Si3C in Cmcm, (001) surface, 6.6 Å film; r²SCAN; γ_surf: 1.8 J/m2
orthorhombic Cs2SnBrI3 in Immm, no. 71, (1 0 0) facet, 8.6 Å slab; HISS; theoretical smallest direct gap: 2.026 eV
tetragonal Ti-Ta-Co compound Ti4TaCo5 in P4/mmm, no. 123, (1 0 1) facet, 11.4 Å slab; BEEF-vdW; magnetization M: 0.5 Bohr magnetons per atom
hexagonal Sc-Pd-Sn compound ScPd6Sn2 in P-62m, no. 189, (10-10) facet, 6.5 Å slab; r2SCAN+SOC; work function Φ: 4.6 eV
WPtAu in P4/nmm, (100) surface, 4.2 Å film; r2SCAN+SOC; γ_surf: 2.3 J/m2
trigonal niobium vanadium gallium carbide Nb3VGa2C2 in P3m1, no. 156, Ge incorporated on the Ga sublattice (next to 6 Ga, 3 Nb and 3 V), on 1 of 8 sublattice sites; MACE-MPA-0 (machine-learned potential); substitution energy: 0.0 eV
HgSnAs2 in I-42d, Sb substituting for Sn, 1 in 8; r²SCAN; substitution energy: 1.0 eV
monoclinic calcium lead bromide Ca2PbBr6 in C2/m, no. 12; rVV10; mean atomic volume: 34 Å^3/atom
trigonal Ti5MoC4Si2 in P3m1, no. 156, neutral vacant Si site (next to 6 Ti), calculated in a cell of 48 atoms; HSE03; D(E) averaged from about 0.4 eV below to about 0.4 eV above EF: 0.312 states/eV per atom
Hf5Te4 in I4/m, Ba substituting for Hf (12-fold site), 1 in 15; HSE06; D(E) averaged from about 0.4 eV below to about 0.4 eV above EF: 0.458 states/eV per atom
InAlTe3 in R3m, sheet, 2 layers; r2SCAN+D3(BJ) (remark: doubtful); work function Φ: 5.4 eV
trigonal CdI2 (cadmium iodide) in P-3m1, no. 164, Cl incorporated on the I sublattice (site 2 of 5), on 1 of 30 sublattice sites; PET-OMat-S+D3(BJ) (machine-learned potential); substitution energy: -0.6 eV